First-principles data

Within r2SCAN + T-matrix, the Cl interstitial in 4H-SiC in P6₃mc (4H polytype, charge state +1) (remark: not checked against measurements; the defect's scattering is probably a little low; a charged defect's resonance can depend on the cell's size) is found to have a lowest resonant phonon-scattering frequency (sharp or broad, from the scattering phase shifts) of 4.8 THz.